Task: estimate the DFT-r2SCAN result for a free-standing 0.67 nm thick (110) film of Rh (space group Fm-3m) (5 atomic layers, with 9.8 Cl atoms/nm² adsorbed in an ordered layer on the top face, 300 K, current along [001]) (remark: not checked against measurements; magnetic here, unlike the bulk, perhaps spuriously; functionals differ widely on its moments; the adsorbed atoms are so close that they probably repel and overlap).
Answer: conductance per unit width in the ballistic limit 11.4 G₀/nm, area-specific ballistic conductance G_bal/A 1.31 ×10¹⁵ S/m², ballistic conductance per area normalized to the bulk value 0.551, conductivity relative to bulk at the same constant relaxation time 0.277, G↑/(G↑ + G↓) in the ballistic limit (↑ = majority spin) 53 % and ballistic conductance ratio G/G_clean (same crystallographic direction) 0.843

Q: What does r²SCAN+rVV10 give for AlMe3 adsorbed on GaN(0001), with three F for every four top Ga atoms (molecularly adsorbed at 0.95 per nm²) (remark: not checked against measurements; the slab has an unscreened polarization field; at best metastable, as a reacted form is lower in r2SCAN+rVV10; a bond of the surface opens)?
A: The adsorption energy referenced to ½ (AlMe3)2 is -2.95 eV.

Q: What does DFT-HSE06 give for Y-doped wurtzite AlN with Y on 16.7% of cation sites, filling adjacent (0001) planes one after another (Al40Y8N48 periodic cell, no epitaxial constraint, relaxed lattice, free of domain walls) (remark: not checked against measurements)?
A: The C11 is 317 GPa, the C12 is 121 GPa, the C13 is 115 GPa, the C33 is 307 GPa and the C44 is 55 GPa.

Q: What does r²SCAN on HSE06 geometries give for Mn_Ga in IGZO (InGaZnO4) (space group #10) (Ga and Zn ordered in rows, charge +1, spin 3/2, about Cs symmetry, nucleus: Mn with 5 O at 1.78 to 2.02 Å, part of the defect and with the most spin)?
A: The spin density integrated over the atom's Voronoi cell is 2.780 electrons.

Task: estimate the transition-state theory on HSE06-D3(BJ)//r²SCAN+rVV10 result for the reaction O-H* + ZrCl4 → O-ZrCl3* + HCl (first ligand exchange) on hydroxylated monoclinic HfO2(001), with 7.6 bridging OH per nm² (A_cell = 1.06 nm²) (remark: r2SCAN+rVV10 missed its lab check on barriers; a higher saddle may lie on the way; a lower path may exist; the products lie above the transition state).
Answer: decadic logarithm of the unimolecular rate constant (s⁻¹) for reaction of the adsorbed complex at 100 °C -2.4, decadic logarithm of the unimolecular rate constant (s⁻¹) for reaction of the adsorbed complex at 200 °C 0.9, decadic logarithm of the unimolecular rate constant (s⁻¹) for reaction of the adsorbed complex at 300 °C 3.0 and decadic logarithm of the unimolecular rate constant (s⁻¹) for reaction of the adsorbed complex at 400 °C 4.5

Task: estimate the RPBE//r²SCAN+rVV10 result for the reaction AsH2* → AsH* + H* (decomposition of an adsorbed fragment; the group's H moves to a surface Si atom that is bonded to its site, and its As atom bonds to a surface Si atom that is bonded to its site) at neighbouring atoms of two dimers in one row (Si-AsH2 and Si-H) on otherwise clean Si(001)-2×1 (2.36 nm² cell) (remark: r2SCAN+rVV10 missed its lab check on barriers; a state with two lone dangling bonds may have a lower, spin-polarized form; the reference surface isn't in its lowest form).
Answer: forward reaction barrier, Ea,fwd 0.35 eV and energy barrier of the reverse step 0.57 eV

Task: estimate the harmonic transition-state theory on optB88-vdW//rev-vdW-DF2 result for the reaction MoO2(CH3)Br* → MoO2Br* + CH3* on Mo(110) (remark: the same calculation in rev-vdW-DF2 missed its lab check on barriers).
Answer: 200 °C forward rate constant, log10(k/s⁻¹) 9.6, 300 °C forward rate constant, log10(k/s⁻¹) 10.2, 400 °C forward rate constant, log10(k/s⁻¹) 10.6 and log₁₀(k_−1/s⁻¹), reverse step, per site with θ = 1 for each reacting adsorbate, T = 300 °C 7.2

Q: What does DFT-r2SCAN give for polar orthorhombic (Pca21) HfO2 with uncompensated vacancies on 3.12% of the O sites (stress-free, Hf32O62 cell, single domain, axis 1 the long one and 3 along the polarization as counted from fluorite) (remark: not checked against measurements)?
A: The piezo coefficient d33 is -2.5 pm/V, the piezo coefficient d31 is -2.9 pm/V, the piezo coefficient d32 is -1.7 pm/V, the piezo coefficient d15 is -2.5 pm/V, the piezo coefficient d24 is 6.7 pm/V and the substrate-clamped piezoelectric response d33,f along c is -3.91 pm/V.

Q: What does ωB97M-V//r²SCAN+rVV10 give for the reaction O-H* + MoO2Cl2 → O-MoO2Cl* + HCl at a full inhibitor layer of acetic acid (bound by AcOH + OH* → C2H3O2* + H2O; 3.4 per nm²), less one molecule per cell, on a-SiO2 (4.1 OH/nm²) (in-plane cell area 1.45 nm²) (remark: not checked against measurements; an unconfirmed saddle; one patch of a glass that a learned potential made; the slab has a lower form)?
A: The energy of the transition state with respect to the separated reactants is 0.00 eV and the activation barrier relative to the adsorbed state is 0.86 eV.

Task: estimate the r²SCAN+rVV10//rev-vdW-DF2 result for RhCl3/RhAl(110) with mixed Al/Rh termination (remark: the same calculation in rev-vdW-DF2 missed its lab check on binding energies; some starts fell apart, so it may be short-lived).
Answer: harmonic-oscillator adsorption free energy at 10 Pa, 200 °C -3.57 eV, harmonic-oscillator adsorption free energy at 10 Pa, 300 °C -3.29 eV and harmonic-oscillator adsorption free energy at 10 Pa, 400 °C -3.01 eV

Q: What does optB88-vdW//rev-vdW-DF2 give for Ta(NH3)Br5* → Ta(NH3)Br4* + Br* on the N-terminated ε-TaN(10-11) surface (remark: the same calculation in rev-vdW-DF2 missed its lab check; the saddle is mainly another motion than the bond's breaking)?
A: The energy barrier for the surface reaction from the adsorbed initial state is 0.06 eV.

Q: What does LAK on r²SCAN geometries give for an In atom (bonded to 5 O and 1 H; to 5 O without the defect; 2.30 Å from the defect) at interstitial H (charge -1; as H on metal; nearest metals Zn at 1.6 Å, In at 2.3 Å, In at 2.6 Å, Ga at 3.4 Å and In at 3.6 Å) in a-InGaZnO (In:Ga:Zn = 2:2:1) (remark: such values missed their lab check, which had only other elements; a learned potential made the glass; usually not the lowest form at this charge)?
A: The ¹¹⁵In quadrupolar coupling constant C_Q is -202 MHz.

Q: What does DFT-HSE06 give for interstitial Al in 2H-MoSe2 (space group P63/mmc) (remark: a lower state may be missing; a charge may not be stable; this method missed its lab check)?
A: The E(+2/+3) - E_VBM is 0.09 eV and the E_CBM - E(+2/+3) is 1.33 eV.

Task: estimate the LC-ωPBE-D3(BJ)/SMD//B3LYP-D4 with no outer waters result for the reaction [Cr(H2O)6]³⁺ + C2O4²⁻ ⇌ [Cr(C2O4)(H2O)4]⁺ + 2 H2O in aqueous solution (ligand, in any protonation state: oxalate) (remark: the same calculation in ωB97M-V/SMD missed its lab check; the method's mean absolute error on like measurements is 8.8 log units).
Answer: log10 K_assoc at T = 25 °C 26.5

Task: estimate the ωB97M-V//ωB97X-D3(BJ) result for gaseous Mo(CO)3(CNMe)⁺ (doublet, cation of: tricarbonyl(methyl isocyanide)molybdenum).
Answer: relative electronic energy of the quartet state (doublet = 0) 0.26 eV

Task: estimate the ωB97M-V//ωB97X-D3(BJ) result for gaseous CF2BrCF2Br (name: 1,2-dibromotetrafluoroethane).
Answer: Br 4p character of the orbital vacated on vertical ionization 96 % and √⟨r²⟩ of the orbital emptied upon vertical ionization 2.6 angstrom